PBE predicts that Fe3O12Sr4W (P4/mmm, tetragonal) (remark: doubtful: it includes the strain energy of another functional's geometry) has a ΔE_f of -2.20 eV per atom. PBE gives Co9Si5Y4 (R-3m, rhombohedral) a V/N of 14.2 Å^3/atom. r2SCAN gives Ba2OsGaO6 (Fm-3m) (remark: not the ground state) a ΔE_f of -2.25 eV per atom. PBE predicts that GeSiO4 (C2) (+0.75% biaxial strain in the (001) plane) (remark: doubtful) has a harmonic mean of the directional hole effective masses of 3.485 m0.